Calculated properties

With HSE06+D3, we obtain for fluorine (F) (space group Cmce, no. 64) (at 2 gigapascals) (remark: doubtful: two programs disagree under rVV10) a b-axis lattice constant of 3.317 Å and a change in cell volume of -16.07 %. With PBEsol, we obtain for TaCo3S4 (space group P-43m) (remark: not the ground state; doubtful: the run may have ended in a false, metastable or unconverged electronic or spin state) a mean atomic volume of 18 Å³ per atom. With LDA, we obtain for AlN6Sc4Y (space group P-3m1, no. 164) (remark: without LO-TO splitting) a highest-frequency Γ mode without LO–TO splitting of 675 cm⁻¹. Calculations on KLi2RbSe2 (space group P4mm, no. 99) with r2SCAN+D3(BJ) yield an electron effective mass of 0.30 mₑ. Calculations on BiO4Y (space group I4_1/amd, no. 141) with r2SCAN+D3(BJ)-ATM yield a formation energy per atom of -2.0 eV/atom. Experimentally, CaZrO3 (perovskite, Pnma) has a formation enthalpy of -1766.9 kJ/mol (298.15 K). With TM, we obtain for calcium zirconate (CaZrO3) (space group R-3c, no. 167) a formation energy per atom of -3.4 eV/atom. With PBEsol, we obtain for GaMg2Pd2 (space group Immm, no. 71) a lowest ω_opt(Γ) (< 0 if imaginary) of 73.33 cm⁻¹. Calculations on Ba2BiLaO6 (space group C2/m, no. 12) with HSE06 (remark: without LO-TO splitting) yield a highest-frequency Γ mode without LO–TO splitting of 666 cm⁻¹. Calculations on NbRuTa2 (space group P4/mmm, no. 123) with r²SCAN yield an a of 4.555 Å, a length of lattice vector c of 3.209 Å, a D_calc of 13.86 g/cc, a mean nearest-neighbor separation of 2.786 Å, a d_min(Ru–first shell) of 2.786 Å and a distance from Ru to its farthest first-shell neighbor of 2.786 Å. Calculations on MgMoN2 (space group P63/mmc) (+2% biaxial strain in the (0001) plane) with HSE12 yield a calculated E_g (direct) of 2.517 eV. With HSEsol, we obtain for AlGa4InSb6 (space group P3m1, no. 156) a calculated E_g (direct) of 0.393 eV. With SOGGA, we obtain for Cd2Pb4Se3Te3 (space group Cm, no. 8) a mean atomic volume of 28 Å³ per atom. Calculations on KS2Y (space group P-3m1, no. 164) with mBJ yield a calculated E_g (direct) of 3.999 eV. Calculations on PPdSr (space group I4_1md, no. 109) (-1.5% axial strain along [100] at fixed cross-section) with HSE06 yield a density of states within about 0.2 eV of the Fermi energy of 0.339 states/eV per atom, an E_strain of 1.942 meV per atom and a uniaxial stress (tension positive) of -1.915 GPa. Calculations on AsGa4PSb2 (space group R3m, no. 160) (at 4.5 gigapascals) with MS-PBEl yield a density of states within about 0.2 eV of the Fermi energy of 0.020 states/eV per atom. With PET-OMat-S (machine-learned potential), we obtain for Al4BaRhSi2 (space group P4/mmm, no. 123) (remark: without LO-TO splitting) a highest-frequency Γ mode without LO–TO splitting of 357 cm⁻¹.